Calculated properties

crystal, space group, functional, result
LaY2TaO7, Cmcm, DFT (r2SCAN), nearest neighbours (Ta–O) 1.98 Å; nearest neighbours (Y–O) 2.17 Å; nearest neighbours (La–O) 2.40 Å
PaOBr3, C2/m, r2SCAN+rVV10, nearest neighbours (Pa–O) 2.18 Å; nearest neighbours (Pa–Br) 2.66 Å
Mg2CdSeS2, Cmc21, r2SCAN+rVV10, nearest neighbours (Mg–S) 2.44 Å; nearest neighbours (Cd–S) 2.55 Å; nearest neighbours (Mg–Se) 2.56 Å
Ag5BiF8, I-4m2, DFT (r2SCAN), nearest neighbours (Bi–F) 2.32 Å; nearest neighbours (Ag–F) 2.37 Å